Calculated properties

| crystal | space group | functional | remark | E$_{mix}$ (ref. Cu$_3$PAs and Pd$_3$PAs, both Pmm2) [meV/atom] |
|---|---|---|---|---|
| CuPd2PAs | Pmm2 | LDA | doubtful: it includes the strain energy of another functional's geometry | 21.10 |